cubic aluminium nitride (space group F-43m, No. 216), -1.5% uniaxial strain along [111] | r2SCAN | E_strain 3.487 meV per atom | uniaxial stress (tension positive) -6.874 GPa
Cs3K2AgSb2 (space group R-3m, No. 166), -4.5% biaxial strain in the (0001) plane | r²SCAN+SOC | E_strain 23.25 meV per atom | direction-averaged in-plane stress σip (positive for tension) -2.166 GPa